* Fe2Al3Ga (Fd-3m): SevenNet-l3i5 (machine-learned potential) formation energy from the elements -0.31 eV atom⁻¹
* C9H6FNO3Se (P-1): r²SCAN+D3(BJ)-ATM formation energy from the elements -0.14 eV atom⁻¹
* LaRuMnSi2 (C2): DFT-PBEsol formation energy from the elements -0.71 eV atom⁻¹
* BaGdS2 (R-3m): DFT-PBEsol formation energy from the elements -2.15 eV atom⁻¹
* Ba2PdSe (R-3m): r²SCAN+rVV10 formation energy from the elements -1.37 eV atom⁻¹
* InAlNSb (P3m1): DFT-PBEsol formation energy from the elements -0.16 eV atom⁻¹
* BaAlCuTe2Se (Cmc21): PET-OMat-S (machine-learned potential) formation energy from the elements -0.78 eV atom⁻¹
* MgCdBeZnS4 (I-4): hybrid DFT (HSE06) formation energy from the elements -1.06 eV atom⁻¹